Computed values

A (110)-oriented film of ordered Zn₀.₅Cd₀.₅O (approximately 9 Å thick, {100} in cubic notation, with strontium replacing the outermost cadmium) was studied in DFT (r2SCAN), where its ionization energy equals 2.53 eV.

The (001) facet of PbCl2-type barium chloride (4.7 Å thick film) was studied in DFT (PBEsol), where its ionization energy equals 7.75 eV.

A 2D form of ordered Hf₀.₅Zr₀.₅Se₂ in C2/m (layer count 4) was studied in PBE+D3(BJ), where its ionization energy equals 5.45 eV.

The (11-20) facet of SrCdSnH₂ in P3m1 (7.1 Å thick film) was studied in DFT (PBEsol), where its ionization energy equals 4.41 eV.

Within HSE06@PBE, the (001) surface of ZrGeO4 in I41/a (5.3 Å film) is found to have an ionization energy of 8.70 eV.

Within DFT (PBE), the (10-10) facet of wurtzite indium nitride in P6₃mc (12.3 Å thick film) is found to have an ionization energy of 5.09 eV.

Within r2SCAN+D3(BJ), the (0001) facet of alpha-quartz germanium dioxide (5.7 Å thick film) is found to have an ionization energy of 8.48 eV.

Within rVV10, a sheet of SnCdSSe in R3m (1 layer) (remark: doubtful) is found to have an ionization energy of 5.65 eV.